DFT results

Sc4Rh3Pd in P4/mmm, No. 123 was studied in r²SCAN, where its mean Bader effective charge QB of Sc equals 1.58 e, its mean Bader effective charge QB of Rh equals -1.62 e and its mean Bader effective charge QB of Pd equals -1.47 e.
Ti6Nb2Al in C2/m, No. 12 was studied in r²SCAN, where its mean Bader effective charge QB of Ti equals 0.50 e, its mean Bader effective charge QB of Nb equals -1.12 e and its mean Bader effective charge QB of Al equals -0.76 e.